Simulation summary

Within phonons alone in r²SCAN, at 300 K, CaLa2S2Si2 (R-3m) (spin-orbit: if heavy) is found to have a phonon-limited resistivity at 300 K in r2SCAN, with any correction for spin-orbit coupling of 34.41 μΩ cm and a mean free path of electrons at 300 K in r2SCAN, with any correction for spin-orbit coupling of 8.8 nm.